scalar-relativistic ωB97M-V predicts that the technetium–silver neutral-atom pair in isolation (lowest state found, E(AB) − E(A) − E(B)) (remark: not checked against measurements) has a pair interaction energy at an interatomic distance of 0.8 Å of 563.4 eV, a pair interaction energy at an interatomic distance of 0.9 Å of 335.0 eV, a pair interaction energy at an interatomic distance of 1 Å of 205.7 eV, a pair interaction energy at an interatomic distance of 1.1 Å of 129.8 eV, a pair interaction energy at an interatomic distance of 1.2 Å of 83.55 eV and a pair interaction energy at an interatomic distance of 1.3 Å of 54.49 eV.

PBEsol on HSE06 geometries gives a vacant Ti site in antiferrodistortive TiSrO₃ (charge -3, spin 1/2, about C1 symmetry, nucleus: Sr with 12 O at 2.60 to 3.05 Å, 3.05 Å from the atom with the most spin, mean of 2 alike) (remark: this charge is never the stable one; some of the distortion may be the host's own; the isotropic part lacks core polarization) an isotropic hyperfine interaction constant A_iso for ⁸⁷Sr of 0.93 MHz and a dipolar hyperfine coupling constant T of ⁸⁷Sr (A∥ = a_iso + 2T) of -0.12 MHz.

DFT-r2SCAN predicts that Al on Ta's site at the coherent twin boundary on (112) in Ta (Im-3m) (after sliding sideways from the ideal structure) (remark: not checked against measurements; the reference site may not be converged) has an E_seg at the site nearest the fault plane, negative for binding of -0.094 eV.

PBEsol (partly with r²SCAN force constants) + T-matrix and Boltzmann transport predicts that a Na atom occupying a Ga lattice site in beta-Ga₂O₃ (octahedral Ga site, -2 charge state, free-carrier scattering neglected, defect concentration 1×10²⁰ cm⁻³) (remark: the same calculation in r2SCAN missed its lab check on dopants that give free carriers; the defect's scattering is probably a little low; the longest shear waves are probably too slow) has a mean phonon-defect scattering rate at 1 THz (force-constant perturbation only) of 0.39 ns⁻¹.

scalar-relativistic r²SCAN predicts that an isolated pair of neutral O and Co atoms (lowest electronic state found, spin-unrestricted) has a N↑ − N↓ at 0.125 Å separation of 1, a N↑ − N↓ at 0.15 Å separation of 1, a N↑ − N↓ at 0.2 Å separation of 1, a N↑ − N↓ at 0.25 Å separation of 1, a N↑ − N↓ at 0.3 Å separation of 1 and a N↑ − N↓ at 0.35 Å separation of 1.

DFT-r2SCAN gives tetragonal (P42/nmc) HfO2 with Ca on 9.38% of the cation sites and compensating vacancies on 4.69% of the O sites (stress-free, one quasi-random Hf29Ca3O61 cell) (remark: not checked against measurements; the tetragonal cell is distorted, and is tetragonal only on average; nearer to cubic than to tetragonal) a theoretical bandgap (counting any defect levels) of 4.7 eV.

transition-state theory on r²SCAN+rVV10 predicts that the reaction Ru(dmbd)(CO)3 → Ru(dmbd)(CO)2* + CO* (Ru(dmbd)(CO)3 = tricarbonyl(2,3-dimethylbutadiene)ruthenium) at a full inhibitor layer of 3-hexyne (bound by hexyne → C6H9* + ½ H2; 2.7 per nm²), less one molecule per cell, on bare Cu(111) surface (in-plane cell area 1.48 nm², pressure of the gas 10 Pa) (remark: not checked against measurements; from a constrained structure, not a true saddle; the inhibitors move aside, over an unknown barrier; the top may be a constrained point on the way into the layer; with estimated vibrations) has an activation energy of the reaction from the adsorbed state, from the local Arrhenius slope at 250 °C of 1.00 eV, a log₁₀ of the Arrhenius prefactor for the surface reaction starting from the adsorbed state, in s⁻¹, at 250 °C of 12.1, a log10 of the rate constant from the adsorbed state in s⁻¹ at 250 °C of 2.5, a common logarithm of the rate coefficient for the reverse process (per second) at 250 °C of 4.3 and a log10 of forward reaction events per site per second at 250 °C, disregarding the reverse reaction of -4.4.

RPBE predicts that a regular Al-Sn bond near the interface of amorphous Al2O3 on SnO(001) (0.7 Å into the SnO from interface 1, total charge 0, reaction: Al-Sn + H2O → Al-OH + H-Sn) (remark: one path at one site in one model; an end point may not be fully relaxed; the reactants have a lower arrangement; not checked against measurements) has an Ea,fwd of 2.58 eV and an energy of reaction (final minus initial state) of 0.94 eV.